We ran HSE06 on r2SCAN geometries on a Ga atom (bonded to 4 O; 2.73 Å from the defect) at interstitial H (charge -1; as a hydroxyl; nearest metals Zn at 2.4 Å, Ga at 2.5 Å, Ga at 2.7 Å, Zn at 2.9 Å and Zn at 2.9 Å) in InGaZnO₄ with an amorphous structure (remark: such values missed their lab check; a learned potential made the glass; it may ionize in a larger cell; metals trap two of the electrons, and in HSE06 such forms are almost never as stable as charge +1) and found that its quadrupole coupling C_Q of ⁷¹Ga is 17.2 MHz.
When a Ga atom (bonded to 5 O at 1.87 to 2.07 Å) in Ga₂O₃ with an amorphous structure (sample 4, generated by quenching, no defect introduced) is calculated with HSE06 on r2SCAN geometries (remark: such values missed their lab check; a learned potential made the glass), the quadrupole coupling C_Q of ⁷¹Ga is -16.1 MHz.